Q: What does r2SCAN+rVV10 give for tetragonal CaYAlO4 in I4mm?
A: The calculated direct band gap is 4.63 eV.

Q: What does DFT-HSE06 give for monoclinic Tc5ZnGa3Si6 in C2?
A: The calculated direct band gap is 1.17 eV.

Q: What does DFT-HSE06 give for cubic ThIrSb in F-43m?
A: The calculated direct band gap is 1.14 eV.

Q: What does DFT-HSE06 give for tetragonal Na2PtBr4 in P4/mmm?
A: The calculated direct band gap is 2.47 eV.

Task: estimate the DFT-HSE06 result for rhombohedral InSiTe3 in R-3.
Answer: calculated direct band gap 1.29 eV

Task: estimate the DFT-r2SCAN result for orthorhombic ordered Na0.5Li0.5BaSb in Pmn2_1.
Answer: calculated direct band gap 1.01 eV

Task: estimate the DFT-r2SCAN result for tetragonal NbN in I4_1md.
Answer: calculated direct band gap 0.86 eV

Q: What does r2SCAN+rVV10 give for orthorhombic KF3 in Pnnm?
A: The calculated direct band gap is 2.91 eV.